{"compound": "amorphous InGaZnO4 (cooled at 3 K/ps)", "system": "O atom (bonded to 3 In and 1 Zn; 3.32 Å from the defect) at an O vacancy holding one H (charge +1; as H on metal; the missing O was bonded to 2 In and 1 Zn; nearest metals Zn at 2.1 Å, In at 2.1 Å, In at 2.1 Å, Ga at 3.0 Å and Zn at 3.5 Å)", "method": "DFT-r2SCAN", "remark": "such values missed their lab check; a learned potential made the glass", "oxygen-17 quadrupolar coupling C_Q [MHz]": -2.75, "quadrupole asymmetry parameter η": 0.36}
{"compound": "Si(100)-(2×1), with one H on each dimer atom", "system": "etch step (*Si)2(*SiH)SnF + HF(g) + H2O(g) → (*Si)2SnF2 + *SiH2 + H2O(g) (HF breaking the Sn-Si dimer bond, with H2O as the proton's relay; Sn in place of the reacting Si atom), 1.18 nm² cell", "method": "RPBE//r2SCAN+rVV10", "remark": "not checked against measurements", "energy change on co-adsorbing the two unreacted molecules (negative means bound) [eV]": -0.50, "E(separated products) − E(separated reactants) [eV]": -0.07, "energy of reaction from infinitely separated reactants to surface-bound products prior to desorption [eV]": -0.10, "desorption energy E_des of the volatile product [eV]": 0.03}
{"compound": "a-In-Ga-Zn-O (In:Ga:Zn = 2:1:2) containing an H_i defect", "system": "161-atom sample no. 3, Fermi level at the conduction band minimum, against ½H2", "method": "DD-PBE0", "remark": "a learned potential made the glass; not checked against measurements", "formation energy at the most stable site in charge state +1 [eV]": -0.79, "defect formation energy at the lowest-energy site (q = -1, only the hydride counted for q = -1) [eV]": 0.64, "minimum formation energy across sites in the -1 charge state (O–H configuration with two electrons trapped nearby) [eV]": 0.05}
{"compound": "a single Cu adatom on Cu(100) with Ga in a quarter of its top layer", "method": "r2SCAN+rVV10", "remark": "the added element's arrangement is assumed", "shortest interatomic distance to Ga at the equilibrium adsorption site (lowest in energy) [Å]": 2.38, "Δz from the clean surface's topmost atom, at the most stable binding site [Å]": 1.47, "Bader charge in the ground-state adsorption site [e]": -0.05, "unsigned Hirshfeld spin moment of the adatom in its ground-state adsorption site [μB]": 0.00}
{"compound": "MgO with a hydroxylated (111) face carrying bridging OH at an areal density of 13.1 nm⁻²", "system": "O atom (in CH3O3S; bonded to S; accepting an H bond from O; one of 2 alike) of the adsorbed product of the step OH* + MeSO3H → O3SMe* + H2O, coverage 1.09 per nm²", "method": "r2SCAN ΔSCF on r2SCAN+rVV10 geometries", "remark": "its lab check passed, but had no case like this; the product may have lower forms", "O 1s BE (vs. E_vac of the adsorbate-free surface, one-point calibration to experiment) [eV]": 535.17, "O 1s CLS relative to the substrate component [eV]": 2.94, "initial-state component of the O 1s binding energy shift with respect to the substrate line [eV]": 2.38, "relaxation contribution to the O 1s chemical shift with respect to the substrate peak [eV]": 0.56}
{"compound": "a-SiO2/a-InGaZnO4 stack (model 2)", "system": "Si atom (bonded to 3 O at 1.63 to 1.64 Å and 1 N at 1.70 Å; bonded to the added N; 5.7 Å into the amorphous SiO2 from the interface) at an O vacancy with added NH (charge 0; 6.3 Å into the amorphous SiO2 from the interface) in a stack", "method": "HSE06 ΔSCF", "remark": "atoms' shifts narrowly missed their lab check; one small model of the interface; the frozen core made Si's shifts 12% too large in test molecules", "Si 2p binding energy shift relative to the average inside the defect-free amorphous SiO2 [eV]": -0.15}
{"compound": "gas-phase ion-pair dissociation e⁻ + GeH2(NH3) → GeH(NH3)⁺ + H⁻ + e⁻", "method": "ωB97M-V//ωB97X-D3(BJ)", "remark": "not checked against measurements", "thermochemical threshold Eth(0 K) [eV]": 8.49}
{"compound": "Zn/Zr co-substituted wurtzite GaN with cation-site fractions of 8.33% Zn and 8.33% Zr", "system": "(0001) film at -2% biaxial strain, one quasi-random Ga40Zn4Zr4N48 cell, single domain", "method": "DFT-PBEsol", "remark": "not checked against measurements", "e33 [C m⁻²]": 0.81, "e31 [C m⁻²]": -0.67, "e15 [C m⁻²]": -0.40, "e31,f piezoelectric coefficient of a substrate-clamped film [C m⁻²]": -0.93}
{"compound": "gaseous IrHF2", "system": "name: difluorohydridoiridium", "method": "r2SCAN-D4//ωB97X-D3(BJ)", "remark": "the singlet is spin-contaminated, so the true gap is probably about twice this", "singlet–triplet electronic energy gap (ES − ET) [eV]": 0.29}
{"compound": "unsupported 6-cation-layer (001) slab cleaved from ferroelectric o-HfO2 (Pca21)", "system": "polar axis c, 1×2 cell, with 2 × (OH⁻ added on the positive face and H⁺ added on the negative face), doped with 2 Sm for Hf and 1 O vacancy per 52 Å² cell, dopants in the outermost cation layer at the polarization's positive face", "method": "r2SCAN+rVV10", "remark": "not checked against measurements; includes a lasting rearrangement of the host; sensitive to the arrangement of H; the k-mesh can miss a band edge; 4f levels left out", "ionisation energy of the positively polarised face [eV]": 6.22, "ionization potential of the negatively polarized surface [eV]": 5.45, "χ (P⁺ surface) [eV]": 2.42, "electron affinity χ of the negatively poled surface [eV]": 1.65, "calculated electronic band gap (counting any surface states) [eV]": 3.80}
{"compound": "gas-phase dissociative electron attachment e⁻ + SiMe(OEt)3 → SiMe(OEt)2 + OEt⁻", "method": "ωB97M-V//ωB97X-D3(BJ)", "remark": "not checked against measurements", "thermochemical threshold Eth(0 K) [eV]": 3.72}
{"compound": "monoclinic HfO2", "system": "O_i-O_i pair, charge +1, at a 3-fold site of O, C1 symmetry, atom: the defect's O with the shorter distance to its nearest O, with 1 O and 3 Hf as neighbours", "method": "DFT-r2SCAN", "largest eigenvalue of the on-site force-constant matrix (all other atoms held fixed) [eV/Å²]": 25.6, "on-site force constant along the intermediate principal axis (all other atoms fixed) [eV/Å²]": 12.9, "lowest eigenvalue of the single-atom Hessian (all other atoms frozen) [eV/Å²]": 5.35}
{"compound": "the aqueous reaction H2O + Si(OH)3(SiH2OH) → SiH2(OH)2 + SiH(OH)3", "system": "undissociated molecules at 1 mol/L in pure water, no explicit solvent", "method": "r2SCAN-D4/SMD//B3LYP-D4", "remark": "checked against only a few measurements", "ΔG_rxn at 25 °C [kJ mol⁻¹]": -127.8}
{"compound": "trisilylamine adsorbed on AlN(0001), with NH2 on three in four of the top Al atoms and NH3 on the rest", "system": "coverage 1.00 per nm², intact", "method": "r2SCAN+rVV10", "remark": "the slab has an unscreened polarization field", "energy cost of deforming the surface to its adsorbed geometry [eV]": 0.00, "distortion energy of the adsorbate, E_dist,ads [eV]": 0.05, "interaction energy (E_int) of the distorted fragments, adsorbate and surface [eV]": -0.56, "nonlocal vdW term of the adsorption energy [eV]": -0.35}
{"compound": "the gas-phase dissociation CrO2Br → CrO2 + Br", "method": "r2SCAN-D4//ωB97X-D3(BJ)", "remark": "not checked against measurements", "BDE(0 K) [eV]": 3.49}
{"compound": "the gas-phase dissociative ionization e⁻ + ICl2 → ICl + Cl⁺ + 2 e⁻", "method": "r2SCAN-D4//ωB97X-D3(BJ)", "remark": "not checked against measurements", "thermochemical threshold Eth(0 K) [eV]": 14.30}
{"compound": "a-Si3N4 with 4.3 NH2/nm² and 4.3 NH/nm²", "system": "HfCl4 adsorbed on a full inhibitor layer of CF3COOH (bound by CF3COOH + NH2* → C2O2F3* + NH3; 3.4 per nm²), less one molecule per cell,, 1.16 nm² cell", "method": "transition-state theory on r2SCAN+rVV10", "remark": "not checked against measurements; one patch of a glass that a learned potential made; the slab has a lower form; with estimated vibrations", "molecular desorption activation energy from the local Arrhenius slope at 250 °C [eV]": 1.06, "log10 of the desorption prefactor of the molecularly adsorbed species in s⁻¹ at 250 °C": 18.3, "log10[k_des,mol (s⁻¹)] at 150 °C": 5.6, "log10[k_des,mol (s⁻¹)] at 250 °C": 8.0, "log10[k_des,mol (s⁻¹)] at 350 °C": 9.7}
{"compound": "noncrystalline SiO2 having OH at an areal density of 4.1 per nm², plus the surface species produced by O-H* + Ru(PhEt)(Et-chd) → O-Ru(PhEt)(Et-chd·H)*", "system": "reaction Ru(PhEt)(Et-chd·H)* + H2 → RuH(PhEt)(Et-chd·H)* + H* (with that H on an atom that held the fragment), 1.45 nm² cell", "method": "r2SCAN+rVV10", "remark": "not checked against measurements; a lower path may exist; one patch of a glass that a learned potential made; other bonds change too; the precursor's own reaction is doubtful; the saddle may be that of another motion; the slab has a lower form", "activation barrier from the adsorbed state [eV]": 0.83, "transition-state energy relative to the separated reactants [eV]": 0.75}
{"compound": "zinc-blende SiGe", "space_group": "F-43m", "system": "vacancy of Ge next to interstitial F, an ordered alloy, charge -1, spin 1, about Cs symmetry, nucleus: Si with 4 Ge at 2.40 to 2.41 Å, 2.41 Å from the atom with the most spin, mean of 2 alike", "method": "r2SCAN on HSE06 geometries", "spin density integrated over the atom's Voronoi cell [electrons]": 0.051}
{"compound": "gas-phase reaction SiCl3(CH2CH2CH3) + Si(OH)(OSiH3)3 → SiCl2(OH)(CH2CH2CH3) + SiCl(OSiH3)3", "system": "second reactant: a molecular model of a lone silanol; surface modeled: silica", "method": "ωB97X-D3(BJ)", "newly formed Si–O bond distance in product 1 [Å]": 1.63, "Mayer bond index for the Si-O bond formed in the first product": 1.30, "Hirshfeld charge of Si in the first product [e]": 0.42, "newly formed Si–Cl bond distance in product 2 [Å]": 2.06, "Si–Cl Mayer bond order in the second product (new bond)": 1.12, "Hirshfeld charge q(Si) at the reaction site of product 2 [e]": 0.57}
{"compound": "SH⁻ formation from gaseous Zr(SH)2 by electron-induced ion-pair dissociation, leaving Zr(SH)⁺", "method": "CCSD(T)//ωB97X-D3(BJ)", "remark": "not checked against measurements; a ground state's spin is unsure", "thermochemical threshold Eth(0 K) [eV]": 8.26}
{"compound": "C dangling bond on a top-layer C_Si antisite back-bonded to three C atoms near the polar-face SiO2/4H-SiC interface (model 4)", "system": "0.9 Å into the 4H-SiC from interface 1, the Si face, (0001), of 4H-SiC against SiO2, total charge 0, reaction: among the atoms of C• + NH3, a step that breaks Si-N and forms C-N", "method": "HSE06 + transition-state theory with a kT/h prefactor", "remark": "one path at one site in one model; a more direct path may be much lower; not checked against measurements", "log10 of the forward rate per second (at 125 °C)": 3.2, "log10 of the forward rate per second (at 400 °C)": 7.4}
{"compound": "reconstructed clean β-Ga2O3(010) surface after adsorption of 10.2 HCl molecules per nm²", "system": "1.37 nm² cell", "method": "rev-vdW-DF2//r2SCAN+rVV10", "remark": "a rebuilt layer, which a real surface needn't reach", "ΔV_vac relative to the unmodified surface, referenced to the bulk-like potential in the slab interior [eV]": -0.02}
{"compound": "gas-phase reaction [Zn(acac)2]2 → 2 Zn(acac)2", "system": "acac: acetylacetonato", "method": "ωB97M(2)//PBE0-D3(BJ)", "remark": "not checked against measurements; the dimer is a loose pair", "ΔH_diss(298 K) [kJ mol⁻¹]": 57.8}
{"compound": "the reaction Zn(C2H5)2* + MoO2F2* → Zn(C2H5)2F* + MoO2F* on Mo(110)", "method": "rev-vdW-DF2", "remark": "this method missed its lab check; a lower path, on which other bonds change too, may exist; only an estimate, as no saddle converged", "activation energy relative to the separately adsorbed reactants [eV]": 0.65}
{"compound": "MoSi2", "space_group": "#139", "system": "C11b structure, under a constant hydrostatic tension of 2 GPa, in shear on (110) along [1-11], other stresses relaxed, stress and strain counted from the hydrostatic state", "method": "RPBE", "remark": "not checked against measurements", "theoretical shear strength at the first true-stress peak [GPa]": 26.4, "engineering shear strain at peak shear stress [%]": 24.5}
{"compound": "the gas-phase dissociative electron attachment e⁻ + HfS → Hf + S⁻", "method": "PBE0-D3(BJ)//ωB97X-D3(BJ)", "remark": "not checked against measurements; includes a large, rough spin-orbit shift; an atom's spin-orbit lowering may be too small", "thermochemical threshold Eth(0 K) [eV]": 3.87}
{"compound": "Mg/Ti co-substituted wurtzite AlN with cation-site fractions of 16.7% Mg and 16.7% Ti", "system": "(0001) film at -1% biaxial strain, one quasi-random Al32Mg8Ti8N48 cell, single domain", "method": "r2SCAN+rVV10", "remark": "not checked against measurements", "C11 [GPa]": 345, "C12 [GPa]": 150, "C13 [GPa]": 122, "C33 [GPa]": 289, "C44 [GPa]": 97}
{"compound": "rutile TiO2 with 2 La for Ti and 2 F for O in 8 formula units", "system": "lowest arrangement found, stress-free, space group P1, the ideal rutile cell's axes a ≤ b", "method": "PBEsol on r2SCAN+rVV10 geometries", "remark": "not checked against measurements; the rutile cell is partly reconstructed", "average titanium Born charge along a [e]": 4.77, "mean Ti BEC along b [e]": 4.96, "mean titanium Born dynamical charge along c [e]": 6.06, "average lanthanum Born charge along a [e]": 4.25, "mean La BEC along b [e]": 4.65, "mean lanthanum Born dynamical charge along c [e]": 4.33}
{"compound": "4H-SiC", "system": "F_i-B_C pair, 4H polytype, charge +1, spin 1/2, on the quasi-cubic site of C, about Cs symmetry, nucleus: F with 1 B at 1.43 Å and 1 Si at 1.68 Å, part of the defect, 1.43 Å from the atom with the most spin", "method": "DFT-HSE06", "remark": "in a test radical the isotropic part was over 25% off the all-electron value", "smallest-magnitude ¹⁹F HFC tensor principal component [MHz]": 104, "middle-magnitude ¹⁹F HFC tensor principal component [MHz]": 108, "principal value of A(¹⁹F) with the largest magnitude [MHz]": 334, "core contribution to the ¹⁹F Fermi-contact hyperfine coupling [MHz]": -49.5}
{"compound": "Sr/Ti co-substituted wurtzite GaN with cation-site fractions of 12.5% Sr and 12.5% Ti", "system": "stress-free, one quasi-random Ga36Sr6Ti6N48 cell", "method": "r2SCAN+rVV10", "mean Born effective charge of N, ⊥ c [e]": -2.78, "mean Z*∥(N), parallel to c [e]": -2.90}
{"compound": "gaseous trimethyl(methylcyclopentadienyl)platinum (Pt(MeCp)Me3)", "system": "C atom (bonded to H, 2 C and Pt; C-C 1.41 to 1.43 Å, C-Pt 2.33 Å; one of 2 alike), isolated molecule", "method": "PBEsol ΔSCF on r2SCAN+rVV10 geometries", "remark": "its lab check passed, but lacked some of these elements", "C 1s CEBE (vs. vacuum, calibrated to one measured line) [eV]": 290.31, "C 1s core-level shift with respect to C bound to 4 H atoms in gaseous CH4 [eV]": -0.53}